First-principles data

crystal & symmetry & case & measured & functional & remark & result \\
\hline
MgReCN & P63mc & (0001) surface & - & r²SCAN+rVV10 & may be polar & surface energy σ 2.8 J m⁻² \\
tetragonal IrPt & P4/nmm, tetragonal & - & - & DFT-r2SCAN & - & formation energy 0.0 eV atom⁻¹ \\
triclinic BiTcO$_{5}$ & P-1, triclinic & - & - & rev-vdW-DF2 & - & computed minimum direct band gap 1.75 eV \\
monoclinic CaLaZn(PO$_{4}$)F$_{4}$ & C2, monoclinic & - & - & DFT-r2SCAN & - & density 4.54 g/cm3; cohesive energy per atom 5.46 eV atom⁻¹ \\
orthorhombic thallium tungstate & Fddd, orthorhombic & - & - & DFT-HSE06 & - & computed minimum direct band gap 3.83 eV \\
cubic TaRu$_{4}$Al$_{3}$ & Im-3m, cubic & - & - & DFT-r2SCAN & - & G-modulus 123 GPa; Young's modulus 315 GPa \\
RbGaPo2 & I4/mcm & - & - & QSGW with the vertex & - & QP energy gap at the vertex-corrected QSGW level 1.72 eV; minimum direct band gap from QSGW with vertex corrections 2.02 eV \\
rhombohedral MnHfO$_{3}$ & R3c, rhombohedral & - & - & HSE06, on the structure from r²SCAN+U & - & electronic part of the relative permittivity (ε$_{el}$) 4.16 \\
(1 3 0) orthorhombic YPdIn$_{2}$ surface & Cmcm, orthorhombic & - & - & DFT-r2SCAN & - & surface energy σ 1.1 J m⁻² \\
orthorhombic Rb$_{2}$Sb$_{3}$ & Fmmm, orthorhombic & - & - & r²SCAN+rVV10 & - & formation energy -0.5 eV atom⁻¹ \\
Mg9Ni7Sn8 & F-43m & (100) surface, no spin & - & DFT-r2SCAN & - & surface energy σ 1.1 J m⁻² \\
CuAl2VN4 & I-42m & (101) surface & - & DFT-r2SCAN & may be polar & surface energy σ 2.2 J m⁻² \\
MgZnAl2O5 & P3m1 & (01-13) surface & - & DFT-r2SCAN & may be polar & surface energy σ 1.5 J m⁻² \\
rhombohedral Ge$_{3}$As$_{2}$Te$_{6}$ & R3m, rhombohedral & - & - & rev-vdW-DF2 & - & total magnetic moment per atom 0.0 μB per atom \\
monoclinic Ce$_{11}$BiO$_{24}$ & P2/m, monoclinic & - & - & DFT-r2SCAN & - & G-modulus 73 GPa; Young's modulus 194 GPa \\
Cs3Ag3Sb2 & R-3m & - & - & DFT-HSE06 & - & computed minimum direct band gap 1.97 eV \\
monoclinic W$_{3}$GaSi$_{5}$ & C2, monoclinic & - & - & DFT-r2SCAN & - & average vacancy-set energy 1.44 eV \\
Ta8Pt2C7 & R-3m & (0001) surface & - & DFT-r2SCAN & - & surface energy σ 1.3 J m⁻² \\
(1 0 3) orthorhombic LaYSe$_{3}$ surface & Fddd, orthorhombic & - & - & r²SCAN+rVV10 & - & surface energy σ 0.6 J m⁻² \\
triclinic Y$_{5}$GaTe$_{4}$ & P-1, triclinic & - & - & r²SCAN+rVV10 & - & density 5.97 g/cm3; energy above the lowest-energy combination of other phases -6 meV atom⁻¹; cohesive energy per atom 4.95 eV atom⁻¹; DOS(E$_{F}$) 0.37 per eV per atom \\
tetragonal CuAlPo$_{2}$ & I-42d, tetragonal & - & - & r²SCAN+rVV10 & - & V/N 30 Å^3/atom \\
orthorhombic strontium pyrotantalate & Cmcm, orthorhombic & point defect La$_\text{Sr}$ & - & a hydrogen-like model (on r²SCAN's band mass) & a hydrogen-like estimate & HSE06 trap depth of the deepest defect level, relative to the nearest band edge 0.00 eV; ionisation energy of the La donor (E$_{CBM}$ − E$_{D}$) from HSE06 0.00 eV \\
CsCl-type thallium chloride & - & - & band gap 3.2 eV (cubic) & DFT-HSE06 & - & computed E$_{gap}$ 2.7 eV \\
(1 0 0) o-holmium manganite surface & - & - & - & r²SCAN+U & - & H$_{2}$O adsorption energy at a metal or metalloid cation site -1.89 eV; CO adsorption energy at a metal or metalloid cation site -0.54 eV; E$_{ads}$(CO) − E$_{ads}$(H$_{2}$O) on a metal or metalloid ion 1.35 eV \\
rhombohedral Sn$_{2}$SbTe & R-3m, rhombohedral & - & - & r²SCAN+rVV10 & - & area-averaged γ of the equilibrium crystal shape (ECS) 0.44 J m⁻²; area fraction of the dominant facet family in the Wulff shape 40 %; flatness of the equilibrium crystal shape 1; elongation of the equilibrium morphology 1; equilibrium morphology sphericity 0.94; energy of formation of a 5 nm nanocrystal -0.011 eV atom⁻¹ \\
Ba5Hg3O & P4/mmm & - & - & r²SCAN+rVV10 & - & G-modulus 15 GPa; Young's modulus 37 GPa \\
rhombohedral Ca$_{8}$Cd$_{2}$As$_{2}$S$_{7}$ & R-3m, rhombohedral & point defect V$_\text{S}^{0}$ & - & r²SCAN+rVV10 & - & change in net magnetic moment per vacancy 0.00 Bohr magnetons \\
rhombohedral CaZr$_{2}$O$_{2}$ & R-3m, rhombohedral & - & - & DFT-r2SCAN & - & K$_{0}$ 152 GPa \\
(0 0 1) monoclinic Ir$_{2}$Ga surface & P2/m, monoclinic & - & - & DFT-r2SCAN & - & workfunction 5.0 eV \\
orthorhombic CaTbAlTe$_{4}$ & Pnma, orthorhombic & - & - & r²SCAN+rVV10 & - & formation energy -1.3 eV atom⁻¹ \\
tetragonal magnesium germanium phosphide & I-42d, tetragonal & point defect Li$_\text{Mg}$ & - & the study of a defect (r²SCAN, against HSE06's band edges, with one trapped carrier's self-interaction removed) & - & defect formation energy for a midgap Fermi level, minimized over the allowed atomic chemical potentials 0.71 eV \\
monoclinic In(NO$_{3}$)(OH)F & C2/m, monoclinic & - & - & HSE06+D3 & - & total magnetic moment per atom 0.0 μB per atom \\